hafnon (HfSiO4), Va(O) center, charge 0, atom: Hf with 7 O at 2.10 to 2.25 Å, 2.1 Å from the defect by r2SCAN ΔSCF (remark: such values missed their lab check, which had only other elements; the frozen core may make Hf's shifts 10 to 20% too large) -> binding-energy shift of the Hf 4f photoemission peak from its position in the defect-free material -0.08 eV, initial-state Hf 4f binding-energy shift with respect to the pristine crystal 0.19 eV, ΔE_B(Hf 4f) due to final-state effects (vs. the pristine host) -0.27 eV